r²SCAN+rVV10, with faces that a learned potential relaxed and DFT didn't run on rhombohedral Sr3Ag5 in R-3m, no. 166 finished: formation energy of a 5 nm nanoparticle from MLIP-relaxed slabs (no DFT relaxation) = -0.086 eV per atom
r²SCAN, with faces that a learned potential relaxed and DFT didn't run on tetragonal Pr2O2Te in I4/mmm, no. 139 finished: formation energy of a 5 nm nanoparticle from MLIP-relaxed slabs (no DFT relaxation) = -2.967 eV per atom
r²SCAN+rVV10, with faces that a learned potential relaxed and DFT didn't run on orthorhombic CsSc3O5 in Pnma, no. 62 finished: formation energy of a 5 nm nanoparticle from MLIP-relaxed slabs (no DFT relaxation) = -3.401 eV per atom
r²SCAN, with faces that a learned potential relaxed and DFT didn't run on LiZr30Ge8N10Te4 in P2/m finished: formation energy of a 5 nm nanoparticle from MLIP-relaxed slabs (no DFT relaxation) = -1.112 eV per atom
r²SCAN, with faces that a learned potential relaxed and DFT didn't run on hexagonal Gd2Fe2I in P6_3/mmc, no. 194, face: (0 0 1) finished: formation energy of a 5 nm nanoparticle from MLIP-relaxed slabs (no DFT relaxation) = -0.251 eV per atom
r²SCAN, with faces that a learned potential relaxed and DFT didn't run on trigonal PdPt5 in P-3m1, no. 164 finished: formation energy of a 5 nm nanoparticle from MLIP-relaxed slabs (no DFT relaxation) = 0.270 eV per atom
r²SCAN+rVV10, with faces that a learned potential relaxed and DFT didn't run on tetragonal Nd3Zn2Cl2 in I4/mmm, no. 139 finished: formation energy of a 5 nm nanoparticle from MLIP-relaxed slabs (no DFT relaxation) = -1.059 eV per atom
r²SCAN+rVV10, with faces that a learned potential relaxed and DFT didn't run on orthorhombic Rb2LiNbTe4 in Fddd, no. 70 finished: formation energy of a 5 nm nanoparticle from MLIP-relaxed slabs (no DFT relaxation) = -0.872 eV per atom
vdW-DF-cx, with faces that a learned potential relaxed and DFT didn't run on trigonal GeSb4Te7 finished: formation energy of a 5 nm nanoparticle from MLIP-relaxed slabs (no DFT relaxation) = -0.027 eV per atom
r²SCAN, with faces that a learned potential relaxed and DFT didn't run on rhombohedral Sc3In2N2 in R-3m, no. 166 finished: formation energy of a 5 nm nanoparticle from MLIP-relaxed slabs (no DFT relaxation) = -1.208 eV per atom
PBEsol, with faces that a learned potential relaxed and DFT didn't run on orthorhombic Sr5RuO8 in Pbam, no. 55 finished: formation energy of a 5 nm nanoparticle from MLIP-relaxed slabs (no DFT relaxation) = -2.236 eV per atom
r²SCAN, with faces that a learned potential relaxed and DFT didn't run on monoclinic SnTa2O6 in C2/c, no. 15 finished: formation energy of a 5 nm nanoparticle from MLIP-relaxed slabs (no DFT relaxation) = -2.643 eV per atom